Task: estimate the r2SCAN result for MgCuO2 (I4_1/amd) (evaluated at temperature T = 300 K).
Answer: 50% quantile of the κ_L-weighted phonon frequency distribution for a 100 nm grain size 147 cm^-1 and 90% quantile of the κ_L-weighted phonon frequency distribution for a 100 nm grain size 396 cm^-1